DFT results

Within r2SCAN+rVV10, TiGeO3 [R-3, #148] is found to have a net spin moment of 0.00 μB/atom.
Within r2SCAN meta-GGA, CuNiPd3Se4 [P2_1, #4] is found to have a ΔE_f of -0.28 eV atom⁻¹.
zinc titanium nitride [Pmc2_1, #26] (without spin polarization) was studied in r2SCAN meta-GGA, where its computed electronic band gap equals 2.55 eV.
Cd2Zn3Se5 [I-4m2, #119] was studied in r2SCAN meta-GGA, where its bulk modulus equals 59 GPa.
Within r2SCAN+rVV10, Rb2(NH2)Cl [Cmcm, #63] is found to have a mean atomic volume of 19.3 Å³ per atom.
Sm16AsS15 [P4/mmm, #123] was studied in r2SCAN meta-GGA (remark: 4f moments left out), where its net spin moment equals 0.00 μB/atom.
Within r2SCAN meta-GGA, Mg2MnVO4 [P2/m, #10] is found to have a largest local moment of 4.08 μ_B, a saturation magnetization of 0.00 T and an energy of the lowest non-ferromagnetic order relative to the ferromagnetic state of -210 meV per magnetic atom.
Within r2SCAN+U, Na4CrOsW2O12 [P-1, #2] is found to have a modulus of rigidity of 100 GPa and a Young's modulus E of 243 GPa.